Simulation summary

bare Cu(111), reaction Hf(NMe2)4 → C8H23HfN4* + H* (by C-H scission; Hf(NMe2)4 = tetrakis(dimethylamido)hafnium) at a full inhibitor layer of 1-hexyne (bound by BuCCH → C6H9* + ½ H2; 6.1 per nm²), 1.48 nm² cell, gas at 10 Pa by transition-state theory on r2SCAN+rVV10 (remark: not checked against measurements; a surface atom is drawn up, over an unknown barrier; from a constrained structure, not a true saddle; with estimated vibrations) => log10 of the pre-exponential factor for the reaction from the adsorbed state in s⁻¹ at 250 °C 9.9, decadic logarithm of the rate coefficient in s⁻¹ for reaction out of the adsorbed state at 250 °C -32.6